- lanthanum magnesium aluminum selenide La3MgAlSe7 (P63, hexagonal), at 600 K: r2SCAN+rVV10 frequency at 50% cumulative lattice thermal conductivity for 100 nm grains 36 1/cm, frequency at 90% cumulative lattice thermal conductivity for 100 nm grains 115 1/cm
- BiRhS (P213), at 600 K: r²SCAN cubic anharmonic force as a percentage of the harmonic force at classical thermal displacements 20, percentage share of four-phonon interactions in the scattering of heat-conducting phonons 9, Wigner coherence term as a percentage of total κL 1
- hafnium sulfide Hf2S (P63/mmc, hexagonal): r²SCAN combined compliance S11 + S12 (0 K) 4.06 1/TPa, compliance coefficient S13 (0 K) -1.28 1/TPa, compliance coefficient S33 (0 K) 4.33 1/TPa
- TaW7 intermetallic (P4/mmm, tetragonal): r²SCAN square root of the c-axis mean-square displacement (MSD) of Ta at 298 K 0.046 angstrom, rms vibrational amplitude of tantalum in a direction perpendicular to c at 298 K 0.046 angstrom, square root of the c-axis mean-square displacement (MSD) of W at 298 K 0.046 angstrom, rms vibrational amplitude of tungsten in a direction perpendicular to c at 298 K 0.046 angstrom